{"compound": "amorphous In-Ga-Zn oxide (In:Ga:Zn = 1:1:2)", "system": "Ga atom (neighbours O at 1.77, 1.82 and 1.92 Å; nearest metal In at 2.65 Å; 3.15 Å from the defect) with the most spin in its sphere at an O vacancy holding one H (charge 0; as H on metal; the missing O was bonded to 1 In and 2 Zn; nearest metals Zn at 1.7 Å, Zn at 2.0 Å, In at 2.3 Å, Zn at 3.0 Å and Zn at 3.1 Å)", "method": "HSE06 on r2SCAN geometries", "remark": "not checked against measurements; a learned potential made the glass; this method's Ga and In couplings were 30 to 70% too small in two measured radicals; the isotropic part lacks core polarization; this form is never the stable one in HSE06", "isotropic component of the ⁶⁹Ga hyperfine coupling tensor [MHz]": 1240, "⁶⁹Ga hyperfine tensor eigenvalue closest to zero [MHz]": 1166, "intermediate-magnitude principal component of the gallium-69 hyperfine interaction [MHz]": 1171, "⁶⁹Ga hyperfine principal value (largest in magnitude) [MHz]": 1382}
{"compound": "amorphous indium gallium zinc oxide with an atomic ratio of In:Ga:Zn = 1:4:1", "system": "Ga atom (neighbours O at 1.85, 1.86, 1.86 and 1.89 Å; nearest metal Ga at 3.17 Å; 4.64 Å from the defect) at an O vacancy holding one H (charge 0; as H on metal; the missing O was bonded to 3 Ga; nearest metals Ga at 1.8 Å, Ga at 2.1 Å, Ga at 2.3 Å, Zn at 2.8 Å and Ga at 3.1 Å)", "method": "DFT-r2SCAN", "remark": "not checked against measurements; a learned potential made the glass; this method's Ga and In couplings were 30 to 70% too small in two measured radicals; the isotropic part lacks core polarization; this form is never the stable one in HSE06", "isotropic component of the ⁶⁹Ga hyperfine coupling tensor [MHz]": 147, "⁶⁹Ga hyperfine tensor eigenvalue closest to zero [MHz]": 143, "intermediate-magnitude principal component of the gallium-69 hyperfine interaction [MHz]": 144, "⁶⁹Ga hyperfine principal value (largest in magnitude) [MHz]": 154}
{"compound": "amorphous Ga-Zn oxide (Ga:Zn = 1:1)", "system": "Ga atom (neighbours O at 1.84, 1.84 and 1.87 Å; nearest metal Ga at 3.02 Å; 2.84 Å from the defect) with the most spin in its sphere at an O vacancy holding one H (charge 0; as H on metal; the missing O was bonded to 2 Ga and 2 Zn; nearest metals Zn at 1.8 Å, Ga at 2.1 Å, Zn at 2.6 Å, Ga at 2.8 Å and Zn at 3.1 Å)", "method": "LAK on r2SCAN geometries", "remark": "not checked against measurements; a learned potential made the glass; it may ionize in a larger cell; the isotropic part lacks core polarization; this form is never the stable one in HSE06", "isotropic component of the ⁶⁹Ga hyperfine coupling tensor [MHz]": 2674, "⁶⁹Ga hyperfine tensor eigenvalue closest to zero [MHz]": 2612, "intermediate-magnitude principal component of the gallium-69 hyperfine interaction [MHz]": 2613, "⁶⁹Ga hyperfine principal value (largest in magnitude) [MHz]": 2799}
{"compound": "amorphous In-Ga-Zn oxide (In:Ga:Zn = 1:3:6)", "system": "Ga atom (neighbours O at 1.85, 1.85 and 1.88 Å; nearest metal Zn at 2.69 Å; 1.83 Å from the defect) with the most spin in its sphere at an O vacancy holding one H (charge 0; as H on metal; the missing O was bonded to 1 Ga and 3 Zn; nearest metals Zn at 1.6 Å, Ga at 1.8 Å, Zn at 2.2 Å, Zn at 2.7 Å and Zn at 3.5 Å)", "method": "LAK on r2SCAN geometries", "remark": "not checked against measurements; a learned potential made the glass; the isotropic part lacks core polarization; this form is never the stable one in HSE06", "isotropic component of the ⁶⁹Ga hyperfine coupling tensor [MHz]": 1511, "⁶⁹Ga hyperfine tensor eigenvalue closest to zero [MHz]": 1440, "intermediate-magnitude principal component of the gallium-69 hyperfine interaction [MHz]": 1443, "⁶⁹Ga hyperfine principal value (largest in magnitude) [MHz]": 1649}
{"compound": "amorphous Ga-Zn mixed oxide with a molar Ga-to-Zn ratio of 2:1", "system": "Ga atom (neighbours O at 1.88, 1.92, 1.99 and 2.00 Å; nearest metal Ga at 2.91 Å; 1.65 Å from the defect) with the most spin in its sphere at an O vacancy (charge +1; the missing O was bonded to 2 Ga and 1 Zn; nearest metals Ga at 1.6 Å, Zn at 1.8 Å, Ga at 3.1 Å, Zn at 3.3 Å and Ga at 3.5 Å)", "method": "HSE06 on r2SCAN geometries", "remark": "not checked against measurements; a learned potential made the glass; this method's Ga and In couplings were 30 to 70% too small in two measured radicals; the isotropic part lacks core polarization; this form is never the stable one in HSE06", "isotropic component of the ⁶⁹Ga hyperfine coupling tensor [MHz]": 2337, "⁶⁹Ga hyperfine tensor eigenvalue closest to zero [MHz]": 2283, "intermediate-magnitude principal component of the gallium-69 hyperfine interaction [MHz]": 2284, "⁶⁹Ga hyperfine principal value (largest in magnitude) [MHz]": 2445}
{"compound": "amorphous Ga-Zn mixed oxide with a molar Ga-to-Zn ratio of 1:2", "system": "Ga atom (neighbours O at 1.86, 1.88, 1.88 and 1.92 Å; nearest metal Zn at 2.80 Å; 4.9 Å from the defect) at an O vacancy holding one H (charge 0; as H on metal; the missing O was bonded to 3 Ga; nearest metals Ga at 1.7 Å, Ga at 1.9 Å, Ga at 2.3 Å, Zn at 3.4 Å and Zn at 3.7 Å)", "method": "LAK on r2SCAN geometries", "remark": "not checked against measurements; a learned potential made the glass; it may ionize in a larger cell; the isotropic part lacks core polarization; this form is never the stable one in HSE06", "isotropic component of the ⁶⁹Ga hyperfine coupling tensor [MHz]": 174, "⁶⁹Ga hyperfine tensor eigenvalue closest to zero [MHz]": 170, "intermediate-magnitude principal component of the gallium-69 hyperfine interaction [MHz]": 171, "⁶⁹Ga hyperfine principal value (largest in magnitude) [MHz]": 183}
{"compound": "amorphous indium gallium zinc oxide with an atomic ratio of In:Ga:Zn = 1:3:2", "system": "Ga atom (neighbours O at 1.84, 1.84 and 1.90 Å; nearest metal Ga at 2.73 Å; 2.52 Å from the defect) with the most spin in its sphere at an O vacancy (charge +1; the missing O was bonded to 3 Ga; nearest metals Ga at 2.1 Å, Ga at 2.5 Å, Ga at 2.6 Å, Zn at 2.7 Å and Ga at 3.5 Å)", "method": "HSE06 on r2SCAN geometries", "remark": "not checked against measurements; a learned potential made the glass; this method's Ga and In couplings were 30 to 70% too small in two measured radicals; the isotropic part lacks core polarization; this form is never the stable one in HSE06", "isotropic component of the ⁶⁹Ga hyperfine coupling tensor [MHz]": 1987, "⁶⁹Ga hyperfine tensor eigenvalue closest to zero [MHz]": 1918, "intermediate-magnitude principal component of the gallium-69 hyperfine interaction [MHz]": 1920, "⁶⁹Ga hyperfine principal value (largest in magnitude) [MHz]": 2123}
{"compound": "amorphous In-Ga mixed oxide with a molar In-to-Ga ratio of 1:1", "system": "metal with the most spin at an O vacancy holding one H (charge 0; with one electron trapped on metals)", "method": "HSE06 on r2SCAN geometries", "remark": "not checked against measurements; a learned potential made the glass; this method's Ga and In couplings were 30 to 70% too small in two measured radicals; the isotropic part lacks core polarization; such forms are almost never the stable ones; most sites may ionize in a larger cell", "mean isotropic ⁶⁹Ga hyperfine coupling constant over 5 sites where that is Ga [MHz]": 2442, "minimum Fermi contact coupling A_iso of ⁶⁹Ga over the 5 sites where that is Ga [MHz]": 1485, "maximum Fermi contact coupling A_iso of ⁶⁹Ga over the 5 sites where that is Ga [MHz]": 3627, "1σ of the isotropic ⁶⁹Ga HFC over 5 sites where that metal is Ga [MHz]": 862}
{"compound": "amorphous Ga-Zn oxide (Ga:Zn = 5:1)", "system": "Ga atom (neighbours O at 1.86, 1.93 and 1.99 Å; nearest metal Ga at 2.94 Å; 3.07 Å from the defect) with the most spin in its sphere at an O vacancy holding one H (charge 0; as H on metal; the missing O was bonded to 2 Ga and 1 Zn; nearest metals Ga at 1.6 Å, Zn at 2.1 Å, Ga at 2.8 Å, Ga at 3.1 Å and Ga at 3.2 Å)", "method": "LAK on r2SCAN geometries", "remark": "not checked against measurements; a learned potential made the glass; the isotropic part lacks core polarization; this form is never the stable one in HSE06", "isotropic component of the ⁶⁹Ga hyperfine coupling tensor [MHz]": 4101, "⁶⁹Ga hyperfine tensor eigenvalue closest to zero [MHz]": 4035, "intermediate-magnitude principal component of the gallium-69 hyperfine interaction [MHz]": 4037, "⁶⁹Ga hyperfine principal value (largest in magnitude) [MHz]": 4231}
{"compound": "amorphous indium gallium zinc oxide with an atomic ratio of In:Ga:Zn = 2:3:1", "system": "Ga atom (neighbours O at 1.81, 1.85 and 1.92 Å; nearest metal Zn at 3.00 Å; 2.37 Å from the defect) with the most spin in its sphere at an O vacancy holding one H (charge 0; as H on metal; the missing O was bonded to 1 In and 2 Ga; nearest metals Ga at 1.7 Å, In at 2.2 Å, Ga at 2.4 Å, Ga at 3.4 Å and Ga at 3.8 Å)", "method": "LAK on r2SCAN geometries", "remark": "not checked against measurements; a learned potential made the glass; the isotropic part lacks core polarization; this form is never the stable one in HSE06", "isotropic component of the ⁶⁹Ga hyperfine coupling tensor [MHz]": 1759, "⁶⁹Ga hyperfine tensor eigenvalue closest to zero [MHz]": 1688, "intermediate-magnitude principal component of the gallium-69 hyperfine interaction [MHz]": 1689, "⁶⁹Ga hyperfine principal value (largest in magnitude) [MHz]": 1898}